Simulation summary

When GdInO2 (space group C2/m) is calculated with DFT (r2SCAN), the E_form is -2.65 eV per atom. We ran r2SCAN+rVV10 on Cu2AsF (space group P21) and found that its E_form is -0.72 eV per atom. When Ag₂GaBO₄ (space group P-1) is calculated with DFT (r2SCAN), the E_form is -1.49 eV per atom. When Ag3Sn6As (space group P-3m1) is calculated with DFT (r2SCAN), the E_form is 0.13 eV per atom. When Zn11Fe2O14 (space group R3m) is calculated with r2SCAN+U, the E_form is -1.69 eV per atom. We ran DFT (r2SCAN) on ScGaO2 (space group P21/c) and found that its E_form is -2.78 eV per atom. When the molybdenum phosphide Mo₅P₃ (space group Amm2) is calculated with r2SCAN+rVV10, the E_form is -0.45 eV per atom. When the iron gallium boride FeGaB (space group P-6m2) is calculated with DFT (r2SCAN), the E_form is -0.11 eV per atom. When the gallium niobium oxide Ga₂NbO₅ (space group Cc) is calculated with DFT (r2SCAN), the E_form is -2.33 eV per atom. When the samarium yttrium copper oxide Sm₂YCuO₅ (space group P2₁/m) is calculated with DFT (r2SCAN), the E_form is -3.20 eV per atom. When MgSi2Se5 (space group I-4m2) is calculated with r2SCAN+rVV10, the E_form is -0.61 eV per atom. We ran r2SCAN+rVV10 on Zn₂Sb₂S₅ (space group Pnma) (no spin) and found that its E_form is -0.54 eV per atom.